cubic W2AuSe4 [Fd-3m, cubic] / LDA / volume: 20.9 Å³/atom
tetragonal Ni2NbGe2 [I4/mmm, tetragonal] / r2SCAN / volume: 13.9 Å³/atom